First-principles data

1. orthorhombic PSi (Cmc21), (010) face: r2SCAN+rVV10 E_surf 1.14 J m⁻²
2. AsCrTi (P-62m): r2SCAN average volume per atom 14.9 A^3/atom
3. HfMo2 (Fd-3m): r2SCAN net spin moment 0.00 μ_B/atom
4. GeSi7 (P-43m): HSE06 calculated smallest direct gap 0.96 eV, volumetric mass density 2.73 g/cm3, energy relative to competing phases 6 meV atom⁻¹
5. Al16Pd7Zr6 (Fm-3m), (110) face: r2SCAN E_surf 1.74 J m⁻²
6. BaBiKO4 (I4mm): r2SCAN net spin moment 0.00 μ_B/atom
7. Bi3O6Sc (Ia-3): HSE06 calculated smallest direct gap 3.28 eV
8. Sb3O4F (P2/c): r2SCAN+rVV10 bulk elastic modulus 42 GPa